We ran DFT (r2SCAN) on Sr2CuAu4Sn3 [P-4m2, tetragonal] and found that its imaginary part of the interband dielectric function at 3 eV is 7.3 and its imaginary part of the interband dielectric function at 5 eV is 5.9.
When La2Pd5Sn [I4mm, tetragonal] is calculated with DFT (r2SCAN), the imaginary part of the interband dielectric function at 3 eV is 13 and the imaginary part of the interband dielectric function at 5 eV is 9.3.
When LaPdAgSi2 [I-4m2, tetragonal] is calculated with DFT (r2SCAN), the imaginary part of the interband dielectric function at 3 eV is 10 and the imaginary part of the interband dielectric function at 5 eV is 8.3.
When CaLa2PtAl3Ge2 [Amm2, orthorhombic] is calculated with DFT (r2SCAN), the imaginary part of the interband dielectric function at 0.5 eV is 17, the imaginary part of the interband dielectric function at 0.75 eV is 8.8, the imaginary part of the interband dielectric function at 1 eV is 16, the imaginary part of the interband dielectric function at 1.25 eV is 23, the imaginary part of the interband dielectric function at 1.5 eV is 25 and the imaginary part of the interband dielectric function at 2 eV is 24.
We ran DFT (r2SCAN) on Ca2Cu2Sn3 [C2/m, monoclinic] and found that its imaginary part of the interband dielectric function at 3 eV is 11 and its imaginary part of the interband dielectric function at 5 eV is 6.1.
When Sn2Se3 [R-3c, rhombohedral] is calculated with r2SCAN+rVV10, the imaginary part of the interband dielectric function at 3 eV is 9.6 and the imaginary part of the interband dielectric function at 5 eV is 9.4.
When ScPd5In4 [P4/mmm] is calculated with DFT (r2SCAN), the imaginary part of the interband dielectric function at 0.5 eV is 65, the imaginary part of the interband dielectric function at 0.75 eV is 30, the imaginary part of the interband dielectric function at 1 eV is 17, the imaginary part of the interband dielectric function at 1.25 eV is 12, the imaginary part of the interband dielectric function at 1.5 eV is 11 and the imaginary part of the interband dielectric function at 2 eV is 10.
When NdPt [Pnma] is calculated with DFT (r2SCAN), the imaginary part of the interband dielectric function at 3 eV is 14 and the imaginary part of the interband dielectric function at 5 eV is 7.4.